Calculations on the reaction Ge-Se + H2S → Ge-SH + H-Se of one molecule with one Ge-Se bond in vitreous GeSe2 (at a typical Ge–Se–Ge linkage of 80°, breaking bond 2.39 Å, target Ge bonded to 4 Se, leaving Se to 2 Ge) with PBE0-D3(BJ) on r2SCAN+rVV10 geometries (remark: the same calculation in r2SCAN+rVV10 missed its lab check on reaction energies; a learned potential made the glass) yield a product-state energy with the free molecule plus empty glass as the zero of energy (negative = more stable) of 0.32 eV.
Calculations on a surface Co atom (bonded to 9 Co, and to S of the adsorbate; 0.1 Å above the adsorbate-free surface's top heavy atom) beside intact adsorbed thiophene on pristine cobalt (0001) substrate (surface coverage 1.19 nm⁻²) with PBEsol ΔSCF on r2SCAN+rVV10 geometries (remark: its lab check passed, but had no case like this; its calibration, in a metal, may not carry over; at best metastable, as a reacted form is lower; about the mean of a spin-split line) yield a Co 2p3/2 binding energy (referenced to the Fermi level, calibrated to one measured line) of 778.24 eV.
Calculations on a Ga atom (bonded to 4 O at 1.83 to 1.86 Å) in a-InGaO (In:Ga = 1:5) (non-defective cell, melt-quench realization 5) with HSE06 on r2SCAN geometries (remark: such values missed their lab check; a learned potential made the glass) yield a ⁷¹Ga quadrupole coupling C_Q (eQV_zz/h) of 11.8 MHz.
With r2SCAN ΔSCF on r2SCAN+rVV10 geometries, we obtain for an O atom (bonded to C, and to Ti of the surface) of intact adsorbed HCOOH on fluorinated anatase TiO2(101), with 5.2 terminal F and 5.2 bridging F per nm² (surface coverage 0.86 nm⁻²) (remark: its lab check passed, but had no case like this) a binding energy Eb of the oxygen 1s level with respect to the vacuum level of the surface without adsorbates (calibrated to one measured line) of 539.41 eV, an O 1s binding energy shift relative to the substrate peak of 2.07 eV, an O 1s core-level shift excluding final-state screening, relative to the same line of the substrate of 0.27 eV and a final-state component of the O 1s CLS (referenced to the substrate line) of 1.80 eV.
Calculations on the aqueous cleavage of the Si-As bond of SiH2(OH)-AsH2 (a cluster model of arsenic-doped silicon) by acid hydrolysis with H3O⁺ (extra explicit waters: 3, etchant: 1 M, mechanism: associative) with r2SCAN-D4/SMD//B3LYP-D4 (remark: this method missed its lab check; no saddle was found, so a constrained structure stands in for it; in ωB97M-V/SMD it lies below a neighboring minimum, so is no barrier from that side; probably too high, as the hydronium must stay beside the bond) yield a relative free energy of TS2 at 25 °C (Si-O bond formation, separated reactants taken as zero) of 65.7 kJ/mol.
With r²SCAN, we obtain for an O atom (bonded to 1 In, 1 Ga and 2 Zn; 2.68 Å from the defect) at an O vacancy with one H 3.5 Å away (charge -1; as H on metal; the missing O was bonded to 1 In and 2 Ga; the metals nearest to the vacant site are In at 1.5 Å, Ga at 1.7 Å, In at 2.6 Å, Ga at 2.9 Å and Ga at 3.2 Å) in a-In–Ga–Zn–O with cation ratio In:Ga:Zn = 1:2:1 (remark: not checked against measurements; a learned potential made the glass; metals trap two of the electrons, and in HSE06 such forms are almost never as stable as charge +1; without the cell's charged background, about 0.2 eV higher per unit of positive charge; with the core hole its sign may differ) an initial-state O 1s core-level binding energy shift relative to the O average in the defect-free film of -0.28 eV and a change in the atom's initial-state O 1s binding energy on introducing the defect of -0.37 eV.
With HSE06, we obtain for interstitial As in zinc-blende GaP (space group F-43m) (charge -1) (remark: from a small supercell, whose images affect the defect strongly) a nearest-neighbor As–P distance of 2.26 Å, an As–P stretching force constant for the nearest P atom of 11.0 eV/Å², a nearest-neighbor As–Ga distance of 2.32 Å, an As–Ga stretching force constant for the nearest Ga atom of 10.2 eV/Å², a 2nd shortest As-Ga interatomic distance around As of 2.38 Å and a bond-stretching force constant between arsenic and its 2nd closest gallium atom of 8.2 eV/Å².
With r2SCAN+rVV10, we obtain for rearranged NH2/NH-terminated amorphous Si3N4 after adsorption of 1.7 HCl/nm² (periodic surface cell, 1.16 nm² in area) (remark: a rebuilt layer, which a real surface needn't reach; one patch of a glass that a learned potential made; the starting surface has a lower form) a highest occupied state of the slab's upper half relative to the vacuum level of -5.14 eV and a conduction band edge of the slab's upper half on the absolute (vacuum) scale of -0.82 eV.
Calculations on a metal with a share of the trapped electrons at an O vacancy (charge 0) in amorphous-phase Ga2O3 with HSE06 on r2SCAN geometries (remark: such values missed their lab check; a learned potential made the glass; some sites include a lasting rearrangement of the glass) yield a mean abs(C_Q) of ⁷¹Ga for 62 sites with Ga as that atom of 22.9 MHz, an absolute ⁷¹Ga C_Q (lowest of 62 sites where that metal is Ga) of 5.7 MHz, a highest gallium-71 quadrupolar coupling magnitude C_Q across 62 sites where the atom is gallium of 36.4 MHz, a standard deviation (1σ) of the magnitude of the ⁷¹Ga quadrupolar coupling constant C_Q over 62 sites where that atom is Ga of 6.7 MHz, a mean ⁷¹Ga NQCC magnitude C_Q, averaged over the 41 sites bonded to 3 O of 24.6 MHz and a mean ⁷¹Ga NQCC magnitude C_Q, averaged over the 19 sites bonded to 4 O of 20.7 MHz.
With optB88-vdW//rev-vdW-DF2, we obtain for the reaction SiCl2I2* → SiClI2* + Cl* on Ni/Si-terminated NiSi(010) (axes b < a < c) (remark: not checked against measurements) an energy change of the surface reaction, each species adsorbed on its own of -1.35 eV.
Calculations on Mg on Zr's site next to Si on Zr's site in monoclinic ZrO2 (space group P21/c) (charge -1, spin 1/2, about C1 symmetry, nucleus: Si with 4 O at 1.60 to 1.68 Å, part of the defect, 3.28 Å from the atom with the most spin) with HSE06 (remark: this charge is never the stable one; the isotropic part lacks core polarization) yield a ²⁹Si HFC Axx (principal value of smallest magnitude) of 0.58 MHz, a middle principal silicon-29 HFC value by magnitude of 1.87 MHz and a silicon-29 hyperfine interaction along the principal axis of strongest coupling of 1.97 MHz.
With rev-vdW-DF2, we obtain for Mo((CH3)3CN)2Cl2 adsorbed on Mo(110) precovered with 14.3 Al per nm² (slab area 1.75 × 10⁻¹⁴ cm² per cell) (remark: an adsorbed state may be short-lived; it may split as it lands) a shortest interfacial Mo–Al bond, adsorbate Mo to surface Al of 2.49 Å, a shortest interfacial N–Al bond, adsorbate N to surface Al of 1.96 Å, a shortest interfacial Cl–Al bond, adsorbate Cl to surface Al of 2.33 Å, a maximum C–C bond distance in the adsorbate of 1.54 Å, a longest Mo-N bond length in the adsorbate of 2.13 Å and a longest C-N bond length in the adsorbate of 1.53 Å.
With PBEsol ΔSCF on r2SCAN+rVV10 geometries, we obtain for a surface O atom (bonded to H and 2 La; 0.2 Å above the adsorbate-free surface's top heavy atom) beside reacted F2 (split into 2 × F (on La)) on hydroxylated hexagonal La2O3(0001) (10.0 OH/nm²) (surface coverage 0.83 nm⁻²) (remark: its lab check passed, but had no case like this; one of several forms of this termination; the surface is metastable, as it has a lower form; the substrate's O line converged slowly; other products may be lower; a little less sure, as it converged slowly) an O 1s binding energy shift relative to the substrate peak of 1.97 eV.
With HSE06 ΔSCF on r2SCAN+rVV10 geometries, we obtain for a C atom (in C9H17N2Zr; bonded to H, 2 C and Zr; one of 5 alike) of the adsorbed product of the step O-H* + ZrCp(NMe2)3 → O-Zr(C5H5)(NMe2)2* + HNMe2 on (0001)-oriented wurtzite-phase ZnO, surface-hydroxylated to 5.6 bridging OH groups/nm² (surface coverage 0.92 nm⁻²) (remark: its lab check passed, but had no case like this; the slab has an unscreened polarization field; the slab's own field lowers the top's lines by roughly 0.2 eV against the substrate's; the product may have lower forms) a binding energy Eb of the carbon 1s level with respect to the vacuum level of the surface without adsorbates (calibrated to one measured line) of 287.76 eV.
Calculations on a C atom (bonded to 1 H at 1.09 Å, 1 C at 1.70 Å and 2 Si at 1.86 to 1.87 Å; 3.8 Å from the defect's centre; 0.1 Å into the amorphous SiO2 from the interface at the Si face (0001) of 4H-SiC) at an O vacancy (charge +2; 2.7 Å into the amorphous SiO2 from the interface at the Si face (0001) of 4H-SiC) in a stack of SiO2 on 4H-SiC(0001) and (000-1) with r2SCAN ΔSCF on HSE06 geometries (remark: atoms' shifts narrowly missed their lab check; one small model of the interface; a final state kept from drawing electrons into an empty level; not converged with the cell's size) yield a C 1s BE shift vs. the same atom without the defect of 2.37 eV.
With HSE06 on r2SCAN geometries, we obtain for an O atom (bonded to 4 Zn; 2.72 Å from the defect) at interstitial H (charge -1; as H on metal; nearest metals Zn at 1.6 Å, Zn at 1.6 Å, Zn at 2.8 Å, Zn at 2.9 Å and Zn at 3.2 Å) in a-GaZnO (Ga:Zn = 1:5) (remark: such values missed their lab check; a learned potential made the glass; usually not the lowest form at this charge; includes a lasting rearrangement of the glass) an oxygen-17 quadrupolar coupling C_Q of -1.26 MHz.
With r2SCAN+rVV10, we obtain for Pt(MeCp)Me3 adsorbed on fluorinated bixbyite In2O3(111), with 3.4 bridging F per nm² (0.56 intact molecules per nm²) a min. nonbonded d(C···In), C in adsorbate, In in surface of 3.02 Å, a maximum adsorption-induced Pt–C bond length change of 0.067 Å and a maximum adsorption-induced C–C bond length change of 0.012 Å.
Calculations on the etch step CH2F2(g) → CH2F (on 1 Cu) + F (on 1 Cu), with the surface's Cu-Cu and Cu-Cu formed (CH2F2 breaking its C-F bond) on bare Cu2O(111) (1.24 nm² cell) with HSE06-D3(BJ)//r2SCAN+rVV10 (remark: not checked against measurements; a higher saddle may lie on the way; the saddle covers only a later part of the step; the surface is metastable, as it has a lower form) yield an activation energy Ea with respect to the adsorbed reactant state of 1.73 eV, a relative TS energy (separated reactants = 0) of 1.36 eV and an effective barrier (largest energy rise from an earlier to a later state along the pathway) of 1.73 eV.
With RPBE//r2SCAN+rVV10, we obtain for initially bare tetragonal SrTiO3(001), SrO-ended, after replacing 5.0 O per nm² by S (periodic surface cell, 1.21 nm² in area) a shift of the vacuum level from the unmodified surface, relative to the potential deep in the slab of 2.69 eV.
With DD-r2SCAN, we obtain for Mg on Sc's site next to interstitial H in cubic Sc2O3 (space group Ia-3) (in its lowest form at each charge) (remark: the pair may not be bound; not checked against measurements) a relaxation volume (charge state -2, electron reservoir at the VBM) of 3.0 Å^3, an Ω_rel for q = -2 with EF at the conduction-band minimum of 0.4 Å^3, a min. slope of formation energy vs. (001) biaxial tensile strain across orientational variants of the defect, q = -2, EF = VBM of -47 meV/%, a largest (most positive) strain derivative of the formation energy among defect orientations, (001) biaxial tension, charge state -2, Fermi level at the valence band maximum of -33 meV/%, a rate of change of the formation energy with uniaxial-stress tensile strain along [110], q = -2, Fermi energy at the valence band edge, lowest value over orientations of -30 meV/% and an upper limit over orientations of the formation energy vs. tensile strain slope, uniaxial stress along [110], charge -2, Fermi energy at the valence band edge of 5 meV/%.
With PBEsol, we obtain for wurtzite GaN with Zn on 16.7% of the cation sites and Hf on 16.7% of the cation sites ((0001) film at +2% biaxial strain, one quasi-random Ga32Zn8Hf8N48 cell, uniform polarization reversal through the layered hexagonal structure) (remark: not checked against measurements) an energy barrier for polarization reversal of 268.5 meV per formula unit, an energy of the switched state referenced to the as-built state, dopants staying on the same sites of -3.3 meV per formula unit and a half the switched polarization along c of 113.6 μC/cm2.
With r2SCAN+rVV10, we obtain for adsorbed NH2 on rutile GeO2(110) after fluorination to 5.6 terminal plus 5.6 bridging F per nm² (0.93 intact molecules per nm²) a Q_Bader(adsorbate), net of 0.03 e, a change in vacuum level on adsorption of -0.48 eV and a modulus of the adsorbate's Hirshfeld-projected spin magnetic moment of 0.99 μ_B.
Calculations on a Ga atom (bonded to 4 O at 1.80 to 1.85 Å) in amorphous Ga-Zn oxide (Ga:Zn = 1:2) (defect-free, quenched sample 7) with HSE06 on r2SCAN geometries (remark: such values missed their lab check; a learned potential made the glass) yield a ⁷¹Ga quadrupole coupling C_Q (eQV_zz/h) of 17.9 MHz.
Calculations on *CH3 + *O → *CH2 + *OH on Rh(100) with harmonic transition-state theory on r2SCAN+rVV10//rev-vdW-DF2 (remark: the same calculation in rev-vdW-DF2 missed its lab check on barriers) yield a log10 k_fwd (s⁻¹ per site, unit coverages) at 200 °C of 2.2, a log10 k_fwd (s⁻¹ per site, unit coverages) at 300 °C of 3.9, a log10 k_fwd (s⁻¹ per site, unit coverages) at 400 °C of 5.1 and a log10 kb (s⁻¹ per site, unit coverages) at 300 °C of 1.4.